Calculations on SrTiO$_{3}$(001) (tetragonal, SrO-terminated), starting from the bare surface, with 2.5 O per square nanometre exchanged for 2 F apiece (1.21 nm² cell) with r2SCAN+rVV10 (remark: from a provisional projection) yield an ICOHP_avg,before of retained Ti–O back bonds for surface Ti that ends up bonded to 1 added F of -4.44 eV and a mean ICOHP per intact Ti–O back bond in the modified surface, surface Ti carrying 1 added F of -4.96 eV.

Calculations on OH-terminated a-Al$_{2}$O$_{3}$ with 0.9 HCl/nm² adsorbed (rearranged structure) (1.11 nm² cell) with r2SCAN+rVV10 (remark: a rebuilt layer, which a real surface needn't reach; from a provisional projection; one patch of a glass that a learned potential made) yield an ICOHP_avg,before of retained Al–O back bonds for surface Al that ends up bonded to 1 added Cl of -5.53 eV and a mean ICOHP per intact Al–O back bond in the modified surface, surface Al carrying 1 added Cl of -5.55 eV.